{"formula": "the reaction Rh(hfac)(CO)2* → Rh(CO)2* + hfac* on Rh(111) precovered with 0.6 hfac per nm²", "case": "1.57 nm² cell, hfac: hexafluoroacetylacetonate", "xc": "harmonic transition-state theory on r²SCAN+rVV10//rev-vdW-DF2", "remark": "the same calculation in rev-vdW-DF2 missed its lab check on clean surfaces' barriers; the saddle is mainly another motion than the bond's breaking; the slab's lower magnetic state isn't used; may be too fast, as any rise to the separated fragments isn't counted", "log₁₀ of the forward rate constant k_f (s⁻¹) at 200 °C": 5.1, "log₁₀ of the forward rate constant k_f (s⁻¹) at 300 °C": 6.5, "log₁₀ of the forward rate constant k_f (s⁻¹) at 400 °C": 7.5, "log10 of the reactive sticking probability at 300 °C, assuming no blocking by the layer": 0.0}
{"formula": "H abstraction, Mo((CH3)3CN)2(N(CH3)2)2(ads) → Mo(CH3C(CH2)(CH3)N)((CH3)3CN)(N(CH3)2)2(ads) + H(ads), on Mo(321) with 16.2 B atoms/nm² preadsorbed", "case": "slab area 1.67 × 10⁻¹⁴ cm² per cell", "xc": "harmonic transition-state theory on optB88-vdW//rev-vdW-DF2", "remark": "the same calculation in rev-vdW-DF2 missed its lab check on clean surfaces' barriers; an adsorbed state may be short-lived; the barrier may be far too high, as the path may not begin at the reactant's lowest pose; may be too fast, as any rise to the separated fragments isn't counted", "log₁₀ of the forward rate constant k_f (s⁻¹) at 200 °C": 0.7, "log₁₀ of the forward rate constant k_f (s⁻¹) at 300 °C": 2.9, "log₁₀ of the forward rate constant k_f (s⁻¹) at 400 °C": 4.4}
{"formula": "the reaction (MeCp)* → cyclo[C(CH2)CHCHCHCH]* + H* on Si-terminated HfSi(210) (axes b < c < a)", "xc": "harmonic transition-state theory on r²SCAN+rVV10//rev-vdW-DF2", "remark": "the same calculation in rev-vdW-DF2 missed its lab check on barriers", "log₁₀ of the forward rate constant k_f (s⁻¹) at 200 °C": 2.1, "log₁₀ of the forward rate constant k_f (s⁻¹) at 300 °C": 3.9, "log₁₀ of the forward rate constant k_f (s⁻¹) at 400 °C": 5.1, "lg(k_rev/s⁻¹) at 300 °C, site-normalised, unit coverages": 6.3}
{"formula": "the reaction MoF5* → MoF4* + F* on Si-terminated tetragonal MoSi2(112) precovered with 6.5 CH3 per nm²", "case": "1.24 nm² cell", "xc": "harmonic transition-state theory on RPBE//rev-vdW-DF2", "remark": "the surface itself rearranges; the layer rearranges into a higher form than its reference, and a lower one may exist; the layer has a lower arrangement that the search missed; the saddle has no imaginary mode on a rigid slab; may include a further rebuilding of the surface; may be too fast, as any rise to the separated fragments isn't counted; the reactant is unbound in this method, so this means little", "log₁₀ of the forward rate constant k_f (s⁻¹) at 200 °C": 7.6, "log₁₀ of the forward rate constant k_f (s⁻¹) at 300 °C": 8.4, "log₁₀ of the forward rate constant k_f (s⁻¹) at 400 °C": 9.0}
{"formula": "C2H2* → CHC* + H* step on a η2-CuAl(001) slab with Al/Cu termination, Miller indices referred to axes b < c < a", "xc": "harmonic transition-state theory on optB88-vdW//rev-vdW-DF2", "remark": "the same calculation in rev-vdW-DF2 missed its lab check on barriers", "log₁₀ of the forward rate constant k_f (s⁻¹) at 200 °C": -3.2, "log₁₀ of the forward rate constant k_f (s⁻¹) at 300 °C": -0.3, "log₁₀ of the forward rate constant k_f (s⁻¹) at 400 °C": 1.6, "lg(k_rev/s⁻¹) at 300 °C, site-normalised, unit coverages": 5.5, "log10 γ at 300 °C, γ = reaction probability per gas-surface collision": 0.0}
{"formula": "reaction Cu(P(CH3)3)(Cp)* → Cu(cyclo[CCHCHCHCH])(P(CH3)3)* + H* on Al-terminated θ-CuAl2(001) precovered with 3.3 (Cp) per nm²", "case": "slab area 1.83 × 10⁻¹⁴ cm² per cell", "xc": "harmonic transition-state theory on optB88-vdW//rev-vdW-DF2", "remark": "the same calculation in rev-vdW-DF2 missed its lab check on clean surfaces' barriers; the surface itself rearranges; the layer rearranges into a higher form than its reference, and a lower one may exist; the search may have missed a lower arrangement of the layer; may be too fast, as any rise to the separated fragments isn't counted", "log₁₀ of the forward rate constant k_f (s⁻¹) at 200 °C": 2.9, "log₁₀ of the forward rate constant k_f (s⁻¹) at 300 °C": 4.4, "log₁₀ of the forward rate constant k_f (s⁻¹) at 400 °C": 5.4}
{"formula": "the reaction (Cp)* → cyclo[CCHCHCHCH]* + H* on Si-terminated PtSi(011) (axes b < a < c) precovered with 15.8 Si per nm²", "case": "1.58 nm² cell", "xc": "harmonic transition-state theory on rev-vdW-DF2", "remark": "this method missed its lab check on clean surfaces' barriers; the surface itself rearranges; the layer rearranges into a higher form than its reference, and a lower one may exist; an adsorbed state may be short-lived; the search may have missed a lower arrangement of the layer", "log₁₀ of the forward rate constant k_f (s⁻¹) at 200 °C": 1.4, "log₁₀ of the forward rate constant k_f (s⁻¹) at 300 °C": 3.8, "log₁₀ of the forward rate constant k_f (s⁻¹) at 400 °C": 5.6}
{"formula": "reaction TiCpCl3* + Si* → TiCpCl2* + SiCl* on Si/Ti-terminated C54-TiSi2(131) (axes a < b < c)", "xc": "harmonic transition-state theory on rev-vdW-DF2", "remark": "this method missed its lab check on barriers; the barrier may be too low, as DFT didn't follow the whole path", "log10 of the forward rate coefficient in s⁻¹ per surface site at 200 °C, for unit coverages of the reactants": 5.4, "log10 of the forward rate coefficient in s⁻¹ per surface site at 300 °C, for unit coverages of the reactants": 6.6, "log10 of the forward rate coefficient in s⁻¹ per surface site at 400 °C, for unit coverages of the reactants": 7.4, "lg(k_rev/s⁻¹) at 300 °C, site-normalised, unit coverages": 2.6}
{"formula": "the reaction N2H4* → NH2NH* + H* on Ru(10-15) precovered with 1.2 chd per nm²", "case": "1.69 nm² cell, chd: 1,3-cyclohexadiene", "xc": "harmonic transition-state theory on optB88-vdW//rev-vdW-DF2", "remark": "the same calculation in rev-vdW-DF2 missed its lab check on clean surfaces' barriers", "log₁₀ of the forward rate constant k_f (s⁻¹) at 200 °C": 7.1, "log₁₀ of the forward rate constant k_f (s⁻¹) at 300 °C": 8.1, "log₁₀ of the forward rate constant k_f (s⁻¹) at 400 °C": 8.9, "lg(k_rev/s⁻¹) at 300 °C, site-normalised, unit coverages": 1.1}
{"formula": "reaction Hf(NH2)CpCl* → Hf(NH2)Cl* + (Cp)* on Hf/N-terminated HfN(100)", "xc": "harmonic transition-state theory on RPBE//rev-vdW-DF2", "remark": "a much lower path may exist", "log₁₀ of the forward rate constant k_f (s⁻¹) at 200 °C": -1.8, "log₁₀ of the forward rate constant k_f (s⁻¹) at 300 °C": 0.8, "log₁₀ of the forward rate constant k_f (s⁻¹) at 400 °C": 2.6, "lg(k_rev/s⁻¹) at 300 °C, site-normalised, unit coverages": 5.0}
{"formula": "the reaction N2H4* → 2 NH2* on Ir(111) precovered with 1.9 (EtCp) per nm²", "case": "1.61 nm² cell", "xc": "harmonic transition-state theory on optB88-vdW//rev-vdW-DF2", "remark": "the same calculation in rev-vdW-DF2 missed its lab check on clean surfaces' barriers", "log₁₀ of the forward rate constant k_f (s⁻¹) at 200 °C": 8.3, "log₁₀ of the forward rate constant k_f (s⁻¹) at 300 °C": 8.9, "log₁₀ of the forward rate constant k_f (s⁻¹) at 400 °C": 9.4, "lg(k_rev/s⁻¹) at 300 °C, site-normalised, unit coverages": 1.7}
{"formula": "formation of SiCl3* and H* from SiHCl3* on the Co/Si-terminated CoSi(100) slab with Cl preadsorbed at an areal density of 8.5 nm⁻²", "case": "slab area 1.17 × 10⁻¹⁴ cm² per cell", "xc": "harmonic transition-state theory on r²SCAN+rVV10//rev-vdW-DF2", "remark": "the same calculation in rev-vdW-DF2 missed its lab check on clean surfaces' barriers; the surface itself rearranges; the layer rearranges into a higher form than its reference, and a lower one may exist; the slab's lower magnetic state isn't used; may be too fast, as any rise to the separated fragments isn't counted", "log₁₀ of the forward rate constant k_f (s⁻¹) at 200 °C": -7.2, "log₁₀ of the forward rate constant k_f (s⁻¹) at 300 °C": -3.9, "log₁₀ of the forward rate constant k_f (s⁻¹) at 400 °C": -1.5}
{"formula": "reaction Al(N(CH3)2)F2* → Al(N(CH3)2)F* + F* on Al-terminated D023-ZrAl3(110)", "xc": "harmonic transition-state theory on optB88-vdW//rev-vdW-DF2", "remark": "the same calculation in rev-vdW-DF2 missed its lab check on barriers", "log₁₀ of the forward rate constant k_f (s⁻¹) at 200 °C": 8.1, "log₁₀ of the forward rate constant k_f (s⁻¹) at 300 °C": 9.0, "log₁₀ of the forward rate constant k_f (s⁻¹) at 400 °C": 9.7, "lg(k_rev/s⁻¹) at 300 °C, site-normalised, unit coverages": 11.1, "log10 γ at 300 °C, γ = reaction probability per gas-surface collision": 0.0}
{"formula": "HCO(ads) → CH(ads) + O(ads) on Mo3Si(110) (Si termination, Si precoverage 17.7 nm⁻²)", "case": "slab area 1.35 × 10⁻¹⁴ cm² per cell", "xc": "harmonic transition-state theory on RPBE//rev-vdW-DF2", "remark": "the surface itself rearranges; the search may have missed a lower arrangement of the layer", "log₁₀ of the forward rate constant k_f (s⁻¹) at 200 °C": 7.1, "log₁₀ of the forward rate constant k_f (s⁻¹) at 300 °C": 8.2, "log₁₀ of the forward rate constant k_f (s⁻¹) at 400 °C": 8.9}
{"formula": "Si3H8(ads) → SiH3SiHSiH3(ads) + H(ads) on Si-terminated NiSi2(111), PF3-precovered at 1.7 nm⁻²", "case": "slab area 1.15 × 10⁻¹⁴ cm² per cell", "xc": "harmonic transition-state theory on optB88-vdW//rev-vdW-DF2", "remark": "the same calculation in rev-vdW-DF2 missed its lab check on clean surfaces' barriers", "log₁₀ of the forward rate constant k_f (s⁻¹) at 200 °C": 5.7, "log₁₀ of the forward rate constant k_f (s⁻¹) at 300 °C": 6.9, "log₁₀ of the forward rate constant k_f (s⁻¹) at 400 °C": 7.7, "log10 of the reactive sticking probability at 300 °C, assuming no blocking by the layer": -3.2}
{"formula": "reaction AlH3(N(CH3)3)* → AlH3* + N(CH3)3* on Al/Rh-terminated RhAl(110) precovered with 3.0 CH2CHCH2 per nm²", "case": "slab area 1.01 × 10⁻¹⁴ cm² per cell", "xc": "harmonic transition-state theory on rev-vdW-DF2", "remark": "this method missed its lab check on clean surfaces' barriers; only an estimate, as no saddle converged; may be too fast, as any rise to the separated fragments isn't counted", "log₁₀ of the forward rate constant k_f (s⁻¹) at 200 °C": 6.8, "log₁₀ of the forward rate constant k_f (s⁻¹) at 300 °C": 8.0, "log₁₀ of the forward rate constant k_f (s⁻¹) at 400 °C": 8.9, "log10 of the reactive sticking probability at 300 °C, assuming no blocking by the layer": 0.0}
{"formula": "the reaction SiN(CH3)2* → N(CH3)2* + Si* on Sc/Si-terminated ScSi(010) (axes c < a < b)", "xc": "harmonic transition-state theory on r²SCAN+rVV10//rev-vdW-DF2", "remark": "the same calculation in rev-vdW-DF2 missed its lab check on barriers", "log₁₀ of the forward rate constant k_f (s⁻¹) at 200 °C": 9.2, "log₁₀ of the forward rate constant k_f (s⁻¹) at 300 °C": 9.9, "log₁₀ of the forward rate constant k_f (s⁻¹) at 400 °C": 10.4, "lg(k_rev/s⁻¹) at 300 °C, site-normalised, unit coverages": 4.6}
{"formula": "the reaction CHNHC* → CHNC* + H* on Co/Si-terminated CoSi2(110)", "xc": "harmonic transition-state theory on optB88-vdW//rev-vdW-DF2", "remark": "the same calculation in rev-vdW-DF2 missed its lab check on barriers", "log₁₀ of the forward rate constant k_f (s⁻¹) at 200 °C": 7.8, "log₁₀ of the forward rate constant k_f (s⁻¹) at 300 °C": 8.8, "log₁₀ of the forward rate constant k_f (s⁻¹) at 400 °C": 9.5, "lg(k_rev/s⁻¹) at 300 °C, site-normalised, unit coverages": 9.8}
{"formula": "the reaction SiH3N(CH3)2* → N(CH3)2* + SiH3* on Si-terminated tetragonal WSi2(112) precovered with 4.0 N(CH3)2 per nm²", "case": "1.24 nm² cell", "xc": "harmonic transition-state theory on rev-vdW-DF2", "remark": "this method missed its lab check on clean surfaces' barriers; only an estimate, as no saddle converged; may be too fast, as any rise to the separated fragments isn't counted", "log₁₀ of the forward rate constant k_f (s⁻¹) at 200 °C": -8.3, "log₁₀ of the forward rate constant k_f (s⁻¹) at 300 °C": -5.1, "log₁₀ of the forward rate constant k_f (s⁻¹) at 400 °C": -2.9, "log10 of the reactive sticking probability at 300 °C, assuming no blocking by the layer": -18.5}
{"formula": "Si3H8* ⟶ SiH3SiH2* + SiH3* on Ni/Si-terminated NiSi(111) with an iPr-amd areal density of 1.3 per nm²", "case": "1.54 nm² cell, iPr-amd: N,N'-diisopropylacetamidinate", "xc": "harmonic transition-state theory on r²SCAN+rVV10//rev-vdW-DF2", "remark": "the same calculation in rev-vdW-DF2 missed its lab check on clean surfaces' barriers; an adsorbed state may be short-lived; only a state on top of the layer, and a chemisorbed one may have been missed; it may split as it lands; the layer rearranges into a higher form than its reference, and a lower one may exist", "log₁₀ of the forward rate constant k_f (s⁻¹) at 200 °C": 9.9, "log₁₀ of the forward rate constant k_f (s⁻¹) at 300 °C": 10.1, "log₁₀ of the forward rate constant k_f (s⁻¹) at 400 °C": 10.2}
{"formula": "reaction Ru(EtCp)2* → Ru(cyclo[C(CHCH3)CHCHCHCH])(EtCp)* + H* on Al-terminated RuAl(100) precovered with 1.9 (EtCp) per nm²", "case": "slab area 1.61 × 10⁻¹⁴ cm² per cell", "xc": "harmonic transition-state theory on r²SCAN+rVV10//rev-vdW-DF2", "remark": "the same calculation in rev-vdW-DF2 missed its lab check on clean surfaces' barriers; the layer has a lower arrangement that the search missed; the layer rearranges into a higher form than its reference, and a lower one may exist; the search may have missed a lower arrangement of the layer; may be too fast, as any rise to the separated fragments isn't counted", "log₁₀ of the forward rate constant k_f (s⁻¹) at 200 °C": -8.6, "log₁₀ of the forward rate constant k_f (s⁻¹) at 300 °C": -5.0, "log₁₀ of the forward rate constant k_f (s⁻¹) at 400 °C": -2.4, "log10 of the reactive sticking probability at 300 °C, assuming no blocking by the layer": -14.7}
{"formula": "decomposition of surface-bound SiH2Cl2 to surface-bound SiH2Cl and Cl on Si-terminated IrSi(011) (b < a < c) bearing an F precoverage of 5.1 per nm²", "case": "slab area 1.57 × 10⁻¹⁴ cm² per cell", "xc": "harmonic transition-state theory on RPBE//rev-vdW-DF2", "remark": "it may split as it lands; only an estimate, as no saddle converged; the reactant is unbound in this method, so this means little", "log₁₀ of the forward rate constant k_f (s⁻¹) at 200 °C": 1.2, "log₁₀ of the forward rate constant k_f (s⁻¹) at 300 °C": 3.1, "log₁₀ of the forward rate constant k_f (s⁻¹) at 400 °C": 4.5}
{"formula": "AlH2(N(CH3)3)* → AlH(N(CH3)3)* + H* on Al-terminated NiAl(100)", "xc": "harmonic transition-state theory on rev-vdW-DF2", "remark": "this method missed its lab check on barriers", "log₁₀ of the forward rate constant k_f (s⁻¹) at 200 °C": 10.2, "log₁₀ of the forward rate constant k_f (s⁻¹) at 300 °C": 10.8, "log₁₀ of the forward rate constant k_f (s⁻¹) at 400 °C": 11.1, "lg(k_rev/s⁻¹) at 300 °C, site-normalised, unit coverages": 8.6}
{"formula": "the reaction TaF5* → TaF4* + F* on Si-terminated TaSi2(10-12) precovered with 15.7 Si per nm²", "case": "1.53 nm² cell", "xc": "harmonic transition-state theory on r²SCAN+rVV10//rev-vdW-DF2", "remark": "the same calculation in rev-vdW-DF2 missed its lab check on clean surfaces' barriers; the surface itself rearranges; the layer rearranges into a lower form than its reference; an adsorbed state may be short-lived; the layer has a lower arrangement that the search missed; the layer is metastable", "log₁₀ of the forward rate constant k_f (s⁻¹) at 200 °C": 11.1, "log₁₀ of the forward rate constant k_f (s⁻¹) at 300 °C": 11.3, "log₁₀ of the forward rate constant k_f (s⁻¹) at 400 °C": 11.5}
{"formula": "H-transfer step from adsorbed CH3CH2I to the W(110) surface, CH3CH2I* → CH3CHI* + H*", "xc": "harmonic transition-state theory on rev-vdW-DF2", "remark": "this method missed its lab check on barriers; the path may rise further; only an estimate, as no saddle converged; a reactant or product has no intact minimum; further bonds break past the saddle", "log₁₀ of the forward rate constant k_f (s⁻¹) at 200 °C": 10.9, "log₁₀ of the forward rate constant k_f (s⁻¹) at 300 °C": 11.0, "log₁₀ of the forward rate constant k_f (s⁻¹) at 400 °C": 11.2, "log10 γ at 300 °C, γ = reaction probability per gas-surface collision": 0.0}
{"formula": "the reaction SiH3CH3* → CH3* + SiH3* on Ru/Si-terminated CsCl-type RuSi(110) precovered with 2.1 tmm per nm²", "case": "0.97 nm² cell, tmm: trimethylenemethane", "xc": "harmonic transition-state theory on r²SCAN+rVV10//rev-vdW-DF2", "remark": "the same calculation in rev-vdW-DF2 missed its lab check on clean surfaces' barriers; it may split as it lands; the surface itself rearranges", "log₁₀ of the forward rate constant k_f (s⁻¹) at 200 °C": -10.2, "log₁₀ of the forward rate constant k_f (s⁻¹) at 300 °C": -6.2, "log₁₀ of the forward rate constant k_f (s⁻¹) at 400 °C": -3.4}
{"formula": "elementary step CH3CHCH2N(CH3)CH3* + * → CH3N(CH3)CH2CHCH2* + H* on Ni2Al3(10-11) with Al termination", "xc": "harmonic transition-state theory on optB88-vdW//rev-vdW-DF2", "remark": "the same calculation in rev-vdW-DF2 missed its lab check on barriers; the barrier may be too low, as DFT didn't follow the whole path", "log₁₀ of the forward rate constant k_f (s⁻¹) at 200 °C": -1.6, "log₁₀ of the forward rate constant k_f (s⁻¹) at 300 °C": 0.9, "log₁₀ of the forward rate constant k_f (s⁻¹) at 400 °C": 2.7, "lg(k_rev/s⁻¹) at 300 °C, site-normalised, unit coverages": -1.7}
{"formula": "reaction Al(C2H5)2(EtCp)* → Al(C2H5)(EtCp)* + C2H5* on Al/Ir-terminated IrAl(110)", "xc": "harmonic transition-state theory on optB88-vdW//rev-vdW-DF2", "remark": "the same calculation in rev-vdW-DF2 missed its lab check on barriers; an adsorbate's ring lies on the surface, and has nearly left its metal", "log₁₀ of the forward rate constant k_f (s⁻¹) at 200 °C": 7.8, "log₁₀ of the forward rate constant k_f (s⁻¹) at 300 °C": 8.8, "log₁₀ of the forward rate constant k_f (s⁻¹) at 400 °C": 9.5, "lg(k_rev/s⁻¹) at 300 °C, site-normalised, unit coverages": 5.8}